Calculated properties

LAK predicts that interstitial O in a stack of amorphous SiO2 between TiN(001) electrodes with 1.7 more O per nm² (6.3 Å from the electrode's outer plane at interface 1, in the amorphous SiO2, 8.6×10¹³ per cm²) (remark: one site in one model; a lone defect's would differ; only one void was searched; not checked against measurements) has an E^f at E$_{F}$ of the metal electrode, vs. O$_{2}$ molecules of 0.54 eV.
HSE06 (relaxed in HSE06) predicts that one F atom replacing one O atom in a-InGaZnO$_{4}$ cooled at a rate of 270 K ps⁻¹ (site: O, original neighbors: Ga 1.88 Å, Ga 1.91 Å, Zn 2.09 Å, In 2.28 Å) (remark: a learned potential made the glass; not checked against measurements; one site in one model; may include the glass's own relaxation; the ion has left its site, so it's more like an interstitial near a neutral vacancy; includes a lasting rearrangement of the glass) has a (+/−) transition level below the conduction band of -0.60 eV.
rev-vdW-DF2//r2SCAN+rVV10 predicts that the reaction Ru(C6H6)(chd) → Ru(chd)* + C6H6* (Ru(C6H6)(chd) = (benzene)(1,3-cyclohexadiene)ruthenium) on Ru(0001) (clean surface) (1.01 nm² supercell) (remark: not checked against measurements) has a final-state energy with products adsorbed, relative to reactants at infinite separation of -3.57 eV.
ωB97M-V//ωB97X-D3(BJ) predicts that the gas-phase dissociation Hacac → CH3C(CH)OH + CH3CO (parent molecule: acetylacetone (enol)) (remark: not checked against measurements) has a 0 K bond dissociation energy of 4.74 eV.
a collision-limit estimate on ωB97M-V//PBE0-D3(BJ) gives the gas-phase reaction Cu(iPr-fmd)2 → Cu(iPr-fmd) + iPr-fmd (iPr-fmd: N,N'-diisopropylformamidinato) (remark: not checked against measurements) an upper limit of log10 k∞ (k∞ in s⁻¹) at 200 °C of -7.5, an upper limit of log10 k∞ (k∞ in s⁻¹) at 300 °C of -2.5 and an upper limit of log10 k∞ (k∞ in s⁻¹) at 400 °C of 1.0.
TASK on r2SCAN+rVV10 geometries predicts that a shorted capacitor of wurtzite Al0.67Sc0.33N (0001) between Al(111) electrodes (8 cation planes thick, ordered alloy with zigzag chains of the rarer cation, fcc Al strained to fit the film, abrupt single-domain model, with 1/3 N added for each outermost cation at its top interface, polarized away from the top interface) (remark: the same calculation in HSE06 missed its lab check; an electrode reconstructed) has an electron injection barrier at the electrode from which the polarization points away of 1.19 eV, an electron Schottky barrier height with polarization pointing toward the interface of 1.53 eV, a hole Schottky barrier height with polarization pointing away from the interface of 2.81 eV and a Schottky barrier for holes Φ$_{Bp}$ (P toward the contact) of 2.48 eV.
CCSD(T)//ωB97X-D3(BJ) predicts that the gas-phase dissociation SiMeCl2 → SiCl2 + CH3 (remark: not checked against measurements) has a 0 K bond dissociation energy of 1.99 eV.
transition-state theory on ωB97M-V//r2SCAN+rVV10 with a CCSD(T) cluster correction gives the etch step (*Si)2(*SiH)SiH + H2O(g) → (*Si)2SiH(OH) + *SiH2 (H2O breaking the Si-Si dimer bond) on (2×1) Si(100) with H on every dimer atom, one each (1.18 nm² surface cell) (remark: r2SCAN+rVV10 missed its lab check on barriers) a log10 of the rate in s⁻¹ at which a free site reacts over the barrier with the gas at 1 Torr, 25 °C of -19.7, a log10 of the rate in s⁻¹ at which a free site reacts over the barrier with the gas at 1 Torr, 250 °C of -10.1, a log10 of the rate in s⁻¹ at which a free site reacts over the barrier with the gas at 1 Torr, 600 °C of -4.9, a log10 k (k in s⁻¹) at 25 °C, starting from the adsorbed state of -13.9 and a log10 k (k in s⁻¹) at 250 °C, starting from the adsorbed state of -3.0.
r2SCAN-D4//ωB97X-D3(BJ) predicts that dissociative ionization of gas-phase InH$_{3}$(NH$_{3}$) by electron impact to give InH$_{2}$(NH$_{3}$)⁺ + H + 2e⁻ (remark: not checked against measurements) has a 0 K thermochemical threshold energy of 8.76 eV.
DFT-HSE06 gives the Ni$_{\mathrm{i}}$ defect in Cu$_{2}$O (space group Pn$\bar{3}$m, no. 224) (remark: a lower state may be missing; this method missed its lab check on levels) a zero-phonon transition energy for hole capture by the q = 0 defect of 1.07 eV, a Franck–Condon shift for hole capture at charge 0 of 0.28 eV, a luminescence band maximum for radiative capture of a hole by the defect with charge 0 of 0.78 eV and a luminescence band width at room temperature for capture of a hole by the defect with charge 0 of 0.30 eV.
B2GP-PLYP-D3(BJ)//ωB97X-D3(BJ) predicts that gaseous Rh(O2CH)2⁻ (singlet, anion of: bis(formato)rhodium) has a relative electronic energy of the triplet (singlet = 0) of 0.14 eV.
r2SCAN+rVV10 gives Al(111) + 10.9 S/nm² (adsorbed on the bare surface) (0.83 nm² surface cell) (remark: a rebuilt layer, which a real surface needn't reach) a mean atoms-in-molecules (AIM) Bader charge after the modification for surface Al having 1 added S in its coordination shell of 0.63 e, a d$_{bb}$(Al–Al), mean over intact back bonds, before modification, surface Al bonded to 1 added S of 2.830 angstrom and an avg. Al-Al back bond length, modified surface, intact bonds, surface Al with 1 added S of 2.893 angstrom.